[r2SCAN] InMn₂SnTi₄ [#115]: shear modulus = 42 GPa, Young's modulus = 109 GPa
[r2SCAN] CrSn₈Ti₃ [#5]: bulk modulus K = 71 GPa
[r²SCAN+rVV10] In₂O₄Sn [#14]: ΔHf = -1.7 eV per atom
[HSE06] CoNSr [#63]: calculated band gap = 0.9 eV